First-principles data

formula & symmetry & functional & result \\
\hline
Fe-Ni compound FeNi$_3$ & I4/mmm & r²SCAN & ΔH$_f$ -0.10 eV/atom \\
C11H9N5O6 & P-1 & r2SCAN+rVV10 & n(C 2p) per atom summed over filled states 2.5; band center ε_2p − E$_{VBM}$ of occupied C states -5.21 eV; n(H 1s) per atom summed over filled states 0.6; band center ε_1s − E$_{VBM}$ of occupied H states -6.43 eV; n(O 2p) per atom summed over filled states 4.5; band center ε_2p − E$_{VBM}$ of occupied O states -3.37 eV \\
Rb3GaF6 & P21/c & r²SCAN & r2SCAN band gap without spin-orbit coupling 6.89 eV \\
Ta-Co compound Ta$_3$Co & Pm-3n & r²SCAN & reflectance at 450 nm 68 %; reflectance at 550 nm 68 %; reflectance at 633 nm 67 %; reflectance at 650 nm 67 % \\